Computed values

LAK on r2SCAN geometries predicts that an In atom (with a share of the trapped electrons; neighbours O at 2.13, 2.17, 2.39 and 2.42 Å; nearest metal Zn at 2.63 Å; 2.0 Å from the defect) at an O vacancy (charge 0; the missing O was bonded to 3 In and 1 Zn; nearest metals Zn at 1.5 Å, In at 2.0 Å, In at 2.4 Å, In at 2.7 Å and In at 3.4 Å) in non-crystalline In–Ga–Zn oxide with [In]:[Ga]:[Zn] = 3:1:2 (remark: such values missed their lab check, which had only other elements; a learned potential made the glass; includes a lasting rearrangement of the glass) has a ¹¹⁵In quadrupole coupling C_Q (eQV_zz/h) of -358 MHz and a quadrupole asymmetry parameter η of 0.52.
LAK on r2SCAN geometries predicts that a Zn atom (neighbours O at 1.87, 1.99, 2.00 and 2.02 Å; H at 1.84 Å; nearest metal Zn at 2.82 Å; 1.84 Å from the defect) at an O vacancy holding two H (charge +1; as two H on metals; the missing O was bonded to 2 In, 1 Ga and 1 Zn; nearest metals Ga at 2.1 Å, In at 2.2 Å, Zn at 2.3 Å, In at 2.5 Å and Zn at 3.2 Å) in InGaZnO<sub>4</sub> (amorphous) (remark: a learned potential made the glass; the structure isn't a minimum in HSE06; this form is never the stable one in HSE06) has a s contribution to the local spin moment in the PAW sphere of -0.013 electrons, a p-orbital spin population in the atom's PAW sphere of -0.007 electrons and an atomic d spin population ρ<sub>d</sub> within the PAW radius of 0.090 electrons.
r2SCAN-D4//ωB97X-D3(BJ) gives the gas-phase ion-pair formation e⁻ + SiPh(OMe) → Si(OMe)⁺ + Ph⁻ + e⁻ (remark: not checked against measurements) a minimum energy thermochemically required for the reaction at 0 K of 8.95 eV.
TASK on r2SCAN+rVV10 geometries gives a ferroelectric Pca2_1 Hf<sub>0.5</sub>Zr<sub>0.5</sub>O<sub>2</sub>(001) film sandwiched between Ti-terminated TiN(111) electrodes under short-circuit conditions (8 cation planes thick, ordered alloy, rock-salt TiN strained to fit the film, abrupt single-domain model, polarization counted from cubic fluorite, with 1/6 O removed for each outermost cation at its top interface, polarized away from the top interface) (remark: not checked against measurements; the film became distorted at an interface; the reference film became distorted at an interface) a top-interface CBO shift from the stoichiometric-interface value of -0.05 eV.
r2SCAN predicts that a Zn atom (bonded to 4 O at 1.92 to 2.00 Å) in amorphous In-Zn-O with In:Zn = 5:1 (quenched structure 2, no defects) (remark: such values missed their lab check; a learned potential made the glass) has a ⁶⁷Zn NMR quadrupolar coupling parameter C_Q of -20.9 MHz and a quadrupole asymmetry parameter η of 0.26.
LAK on r2SCAN geometries predicts that an In atom (bonded to 5 O; to 6 O without the defect; 2.90 Å from the defect) at interstitial H (charge -1; as H on metal; nearest metals In at 1.8 Å, In at 2.1 Å, In at 2.9 Å, In at 2.9 Å and In at 3.2 Å) in non-crystalline In–Ga–Zn oxide with [In]:[Ga]:[Zn] = 10:1:1 (remark: such values missed their lab check, which had only other elements; a learned potential made the glass; usually not the lowest form at this charge) has a ¹¹⁵In quadrupole coupling C_Q (eQV_zz/h) of -296 MHz.
rev-vdW-DF2 predicts that SiH<sub>2</sub>I* ⟶ SiH<sub>2</sub>* + I* at the Si-terminated (011) facet of IrSi (lattice constants b < a < c) has a breaking Si-I bond distance at the TS of 2.82 Å, an abs(ν<sub>imag</sub>) at the TS, rigid slab of 38 cm⁻¹, a q<sub>Bader</sub>(ads) at the TS of 0.36 e and a ZPE(TS) − ZPE(reactant state) of -0.01 eV.
r2SCAN predicts that brittle cleavage parallel to the (110) crystallographic plane of cubic silicon (Fd-3m) (fracture between adjacent planes of atoms initially 1.92 Å apart) has a decohesion energy without relaxation at a separation of 1.05 Å beyond the equilibrium interplanar spacing of 2.147 J m-2, a decohesion energy without relaxation at a separation of 1.4 Å beyond the equilibrium interplanar spacing of 2.893 J m-2, a decohesion energy without relaxation at a separation of 1.9 Å beyond the equilibrium interplanar spacing of 3.520 J m-2, a decohesion energy without relaxation at a separation of 2.6 Å beyond the equilibrium interplanar spacing of 3.798 J m-2, a decohesion energy without relaxation at a separation of 3.6 Å beyond the equilibrium interplanar spacing of 3.878 J m-2 and an ideal work of separation (rigid, fully separated) of 3.899 J m-2.